DFT results

According to HSE06 hybrid DFT, trigonal barium manganese titanium oxide (Ba3MnTi2O8) [P-3m1, No. 164] has a computed lowest direct bandgap of 4.59 eV.

At the HSE06 hybrid DFT level, orthorhombic bismuth magnesium nickel oxide (BiMg30NiO32) [Pmmm, No. 47] shows a computed energy gap of 2.1 eV.

At the r2SCAN+rVV10 level, monoclinic C14H14ClNO4 [Cc, No. 9] shows a volume of 10 Å^3/atom.

At the HSE06 hybrid DFT level, monoclinic silver iron fluoride (Ag2FeF6) [C2/m, No. 12] shows a computed single-spin-channel band gap of 4.47 eV.

According to r2SCAN meta-GGA, orthorhombic La-Ni-In compound La2Ni4In5 [Fmmm, No. 69] has a Fermi-level density of states of 0.66 per eV per atom.

According to r2SCAN meta-GGA, orthorhombic barium calcium tungsten nitride (Ba2CaWN4) [Fddd, No. 70] has a barium 5p occupation number per atom of 5.9, an occupied Ba 5p band centre relative to the VBM of -12.28 eV, a tungsten 5d occupation number per atom of 3.8, an occupied W 5d band centre relative to the VBM of -3.26 eV, a nitrogen 2p occupation number per atom of 4.4 and an occupied N 2p band centre relative to the VBM of -1.87 eV.

At the r2SCAN meta-GGA level, tetragonal Pd-Au-Zn compound Pd2AuZn2 [P4/mbm, No. 127] shows a bulk elastic modulus of 142 GPa.

According to r2SCAN meta-GGA, orthorhombic Ni-Ir compound Ni5Ir [Cmmm, No. 65] has a worst-axis ρ_0λ of 9.05 ×10⁻¹⁶ Ω m² and a transport spin polarisation of 25 %.

At the r2SCAN+rVV10 shifted to the HSE06 gap level, rhombohedral gallium telluride (GaTe) [R-3m, No. 166] shows a n_o(589 nm) of 3.43 and a refractive index along the c axis at 589 nm of 3.36.

According to r2SCAN meta-GGA, orthorhombic Zr-Pd-Pt compound ZrPdPt4 [Cmcm, No. 63] has a mean Bader charge on zirconium atoms of 1.94 e, a mean Bader charge on palladium atoms of -0.12 e and a mean Bader charge on platinum atoms of -0.46 e.

At the r2SCAN meta-GGA level, NiRhAs [P4/nmm] shows a L* (CIELAB colour) of 77, a CIELAB a* of 4, a CIELAB yellow-blue coordinate b* of -2 and a C* value in CIELAB color space of 4.

At the r2SCAN meta-GGA level, MgTi5In2 [Amm2] shows a Fermi-level density of states of 0.47 per eV per atom.